DFT (r2SCAN) run on RhIr3Si2 (rhodium iridium silicide) (Pmc21) finished: modulus of rigidity (G) = 108 GPa, modulus of elasticity = 288 GPa, Poisson coefficient = 0.33, crystal density = 15.2 g/cm³, bulk modulus B = 284 GPa, universal elastic anisotropy index = 0.58